ωB97M-V//ωB97X-D3(BJ) gives gaseous As(iPr)3 (name: triisopropylarsine) an As 4p contribution to the orbital from which the electron is removed in vertical ionisation of 64 %, a C 2p contribution to the orbital from which the electron is removed in vertical ionisation of 18 %, an As 4s contribution to the orbital from which the electron is removed in vertical ionisation of 10 %, a H 1s contribution to the orbital from which the electron is removed in vertical ionisation of 6 % and a root-mean-square radius of the orbital emptied on vertical ionisation of 1.8 angstrom.